Computed values

Crystal  Symmetry  Method  Energy of formation [eV per atom]
KLiBe2As2  P-3m1, trigonal  mBEEF  -0.54